First-principles data

Crystal, System, Functional, Remark, Surface energy relative to the bulk and H2 molecules [J/m²]
hexagonal-diamond Ge, "(11-20)-oriented surface, 4.1 Å film with H-terminated surfaces", SevenNet-l3i5 (machine-learned potential), -, 0.393
wurtzite SiGe, "(11-20)-oriented surface, 5.9 Å film with H-terminated surfaces", DFT (LDA), doubtful: it includes the strain energy of another functional's geometry, 0.101